{"formula": "Ca1 Mg2 P2", "sg": "#164", "xc": "r2SCAN", "E_f [eV per atom]": -1.1}